{"compound": "Al₂PtCo", "space_group": "P4/mmm", "method": "DFT-PBE", "ΔEf [eV per atom]": -0.76}